Computed values

crystal & system & theory & remark & result \\
\hline
amorphous Al2O3 with 7.2 OH per nm² & reaction MoF6 → MoF5* + F* at a full inhibitor layer of butylphosphonic acid (bound by BuPO3H2 + OH* → PC4H10O3* + H2O; 5.4 per nm²), less one molecule per cell,, 1.11 nm² cell & r²SCAN+rVV10 & an unconfirmed saddle; one patch of a glass that a learned potential made; the reference layer relaxed to a lower form; the slab has a lower form & Bader charge of the reacting Al atom at the transition state 2.59 e; Bader charge of the reacting O atom at the transition state -1.40 e; Bader charge of the reacting Mo atom at the transition state 3.17 e; Bader charge of the reacting F atom at the transition state -0.66 e \\
five-coordinate site of α-AlF₃(01-12) & ligand transfer F* + HCOOH → HCOO* + HF, which hands HCOO to a top Al atom (originally bonded to 5 F), surface unit cell of 1.92 nm² & r²SCAN+rVV10 & - & Bader charge of the reacting Al atom at the transition state 2.65 e; Bader charge of the reacting F atom at the transition state -0.79 e; Bader charge of the reacting H atom at the transition state 0.73 e \\
NiAl(110) with 1.1 F per nm² on the terrace & etch step *AlF2 + *F → AlF3(g) (the Al is an adatom, and takes F from the terrace), surface unit cell of 0.92 nm² & r²SCAN+rVV10 & - & Bader charge of the reacting Al atom at the transition state 2.18 e; Bader charge of the reacting F atom at the transition state -0.91 e \\
otherwise clean AlN(10-10) & reaction C2H5* + H* → C2H6(g) (recombinative desorption) at two bonded surface atoms (Al-C2H5 and N-H), 1.23 nm² cell & r²SCAN+rVV10 & - & Bader charge of the reacting Al atom at the transition state 2.50 e; Bader charge of the reacting N atom at the transition state -2.29 e; Bader charge of the reacting H atom at the transition state 0.29 e; Bader charge of the reacting C atom at the transition state -0.53 e \\